First-principles data

## La$_2$Pd$_6$Al (space group R$\bar{3}$m)
DFT (r2SCAN) results
shear modulus: 37.4 GPa
Young's modulus: 101 GPa
Poisson ratio: 0.35
density: 9.12 g/cm³
hydrostatic bulk modulus: 116 GPa
universal anisotropy index: 0.19